interstitial O near the interface of amorphous Al2O3 on amorphous InGa3Zn2O8, 2.9 Å into the amorphous Al2O3 from interface 2, bonded to 4 Al at charge +2, bonded to 3 Al at charge -2
functional: TASK
remark: one site in one model; shallow levels aren't counted
stable charge with the Fermi level at the VBM of amorphous InGa3Zn2O8: 0.00 e
stable charge with the Fermi level at the CBM of amorphous InGa3Zn2O8: -2 e